At the r2SCAN level, tetragonal B2MnTa2 (P4/mbm) shows a stiffness coefficient c11 of 501 GPa, a stiffness coefficient c12 of 108 GPa, a stiffness coefficient c13 of 157 GPa, a stiffness coefficient c33 of 466 GPa, a stiffness coefficient c44 of 247 GPa and a stiffness coefficient c66 of 197 GPa.
According to r2SCAN, Pd7Zn3 (C2/m) has a stiffness coefficient c46 of 7.5 GPa.
According to r2SCAN, monoclinic Cu2Ni (C2/m) has a stiffness coefficient c44 of 57.9 GPa, a stiffness coefficient c55 of 82.4 GPa, a stiffness coefficient c66 of 60.5 GPa, a stiffness coefficient c15 of -31.0 GPa, a stiffness coefficient c25 of 19.9 GPa and a stiffness coefficient c35 of 11.9 GPa.
According to r2SCAN, monoclinic GaNi8Si2 (C2/m) has a stiffness coefficient c46 of 14.1 GPa.
At the r²SCAN+rVV10 level, orthorhombic Sb2Y (Cmce) shows a stiffness coefficient c44 of 33.5 GPa, a stiffness coefficient c55 of 24.5 GPa and a stiffness coefficient c66 of 25.7 GPa.
According to r2SCAN, Ti(SeO3)2 (P21/c) has a stiffness coefficient c46 of 30.4 GPa.
At the r2SCAN level, Ba3Sr3In2Ga (P-62m) shows a stiffness coefficient c11 of 27.5 GPa, a stiffness coefficient c12 of 15.1 GPa, a stiffness coefficient c13 of 15.7 GPa, a stiffness coefficient c33 of 25.5 GPa and a stiffness coefficient c44 of 13.2 GPa.
According to r2SCAN, rhombohedral Ag2Sr3 (R-3) has a stiffness coefficient c11 of 33.0 GPa, a stiffness coefficient c12 of 13.8 GPa, a stiffness coefficient c13 of 17.0 GPa, a stiffness coefficient c33 of 43.8 GPa, a stiffness coefficient c44 of 10.6 GPa and a stiffness coefficient c14 of -2.4 GPa.
At the r²SCAN+rVV10 level, Sr4SeS3 (C2/m) shows a stiffness coefficient c46 of -10.0 GPa.
At the r2SCAN level, monoclinic Ca2CuO6Te (P21/c) (remark: elastically unstable) shows a stiffness coefficient c46 of -7.8 GPa.
At the r2SCAN level, monoclinic C5Ca4Ni2Rh (C2/m) shows a stiffness coefficient c44 of 29.0 GPa, a stiffness coefficient c55 of 73.4 GPa, a stiffness coefficient c66 of 9.0 GPa, a stiffness coefficient c15 of -20.0 GPa, a stiffness coefficient c25 of -1.2 GPa and a stiffness coefficient c35 of -16.3 GPa.
According to r²SCAN+rVV10, hexagonal CsSbSn (P63mc) has a stiffness coefficient c11 of 42.1 GPa, a stiffness coefficient c12 of 18.2 GPa, a stiffness coefficient c13 of 15.2 GPa, a stiffness coefficient c33 of 41.1 GPa and a stiffness coefficient c44 of 17.0 GPa.